Computed values

a Si vacancy near the SiO2 interface on both polar faces of 4H-SiC (model 3) (in 4H-SiC at 0.6 Å from interface 1, the Si-face (0001) side contacting SiO2, (3C, 1O)-coordinated site) was studied in r2SCAN meta-GGA (remark: one site in one model; one charge is only metastable; includes a wider rearrangement of the stack; the same calculation in HSE06 missed its lab check), where its trap energy ET − EV for the -3/-4 transition, with EV of 4H-SiC equals 3.12 eV.